Simulation summary

gaseous InMe2(nBu)⁻, doublet, anion of: butyldimethylindium by ωB97X-D3(BJ) → stockholder (Hirshfeld) charge on In 0.10 e, Hirshfeld group charge of each methyl ligand -0.35 e, Hirshfeld charge on the butyl ligand -0.38 e, Hirshfeld atomic spin population of indium 0.74, Hirshfeld spin population per CH3 ligand 0.09, Hirshfeld spin population on the butyl ligand 0.09
decomposition SiH3F* → SiH2F* + H* over Si-terminated IrSi(011), indexed with b < a < c by RPBE//rev-vdW-DF2 (remark: not checked against measurements) → surface reaction energy ΔE, each adsorbate in its own cell -1.41 eV
gas-phase reaction Br2 → 2 Br by optB88-vdW//PBE0-D3(BJ) (remark: not checked against measurements) → Δ_rH(298 K) 203.2 kJ mol⁻¹
amorphous InGaZnO4 (cooled at 3 K/ps), O atom (bonded to 1 In, 1 Ga and 1 Zn at 1.82 to 2.03 Å), defect-free, quenched sample 2 by LAK on r2SCAN geometries (remark: such values missed their lab check; a learned potential made the glass) → nuclear quadrupole coupling constant C_Q of ¹⁷O 4.96 MHz
Ta_4 on clean TiN(100), unreacted on the surface by GGA-PBEsol (remark: the same calculation in r2SCAN+rVV10 missed its lab check) → energy of the heaped or upright form less the flat-lying form 3.04 eV
c-In2O3, substitutional Co on the In site, charge +1, spin 1/2, on the In site with 6 O at a mean 2.18 Å, about S6 symmetry, nucleus: Co with 6 O at 1.94 Å, part of the defect and with the most spin by DD-PBE0 on HSE06 geometries → spin-up minus spin-down electron count in the atom's Voronoi cell 1.294 electrons
Al-adsorbed bcc W(110), 1 Al atom per simulation cell, simulation cell covering 114 Å² of surface by r2SCAN + Boltzmann transport (remark: this method missed its lab check) → non-specularity 1 − p of electron scattering (0 if specular) 0.312, direction-averaged (ρ − ρ_bulk)·d per surface of a thick film 4.53 μΩ cm nm, (ρ − ρ_bulk)·d per surface of a thick film, current parallel to [001] 5.76 μΩ cm nm, (ρ − ρ_bulk)·d per surface of a thick film, current parallel to [1-10] 3.31 μΩ cm nm, diffuse scattering cross-section per defect, σ_diff 30.8 Å², Δ(ρd) at 1 defect/nm², relative to the clean surface 4.48 μΩ cm nm
elementary step CHCHC(O)CHCHCCH* + * → CHCHC(O)CHCHC* + CH* on Mo(110) by harmonic transition-state theory on rev-vdW-DF2 (remark: this method missed its lab check on barriers) → log10(k_f/s⁻¹) at 200 °C 6.0, log10(k_f/s⁻¹) at 300 °C 7.3, log10(k_f/s⁻¹) at 400 °C 8.2, log₁₀(k_−1/s⁻¹), reverse step, per site with θ = 1 for each reacting adsorbate, T = 300 °C 2.4
elementary step CHCHC* + * → CHC* + CH* on Ni(111) by rev-vdW-DF2 (remark: this method missed its lab check) → E_a from the adsorbed reactant 0.92 eV
α-cristobalite SiO2(101) surface with 4.9 single silanol groups/nm², reaction O-SiH2I* + H → O-SiHI* + H2 (hydrogen abstraction by a radical; following O-H* + SiH2I2 → O-SiH2I* + HI; the grafted Si is bonded to one O of the surface), 1.63 nm² surface cell by HSE06-D3(BJ)//r2SCAN+rVV10 with a ωB97M-V cluster correction (remark: not checked against measurements; no saddle was found) → overall energy barrier including desorption (largest rise from any state to a subsequent one) 0.10 eV
aqueous cleavage of the Si-H bond of Si(BH3⁻)(SiH3)(OH)-H (a cluster model of silicon with boron) by water, 3 further explicit waters, in pure water, an alternative to the lowest path found, dissociative path by PBE0-D3(BJ)/SMD//B3LYP-D4 (remark: this method missed its lab check; rough, as a constrained structure stands in for a saddle) → Gibbs energy of activation at 25 °C taken as the largest increase from the reactants or any preceding minimum 137.0 kJ mol⁻¹
organosilicate glass (SiCOH) with 25% of the bridging O atoms replaced by CH2 (Si32C16O48H32 supercell), reaction Si-C + HF → Si-F + H-C of one molecule with one Si-C bond, for one representative 1.86 Å Si–C bond, attacked Si coordinated by 2 O and 2 C, leaving C by 2 H and 2 Si, at 107°, 110° and 115° to the breaking bond by transition-state theory on r2SCAN+rVV10 (remark: not checked against measurements; the glass is a bond-switching model; may be several orders of magnitude too high; no tunnelling or back reaction) → log10 rate coefficient (s⁻¹, molecule already at the bond, 25 °C) -20.6, log10 per-bond rate (s⁻¹, equilibrated with 1 bar of gas, 25 °C) -20.7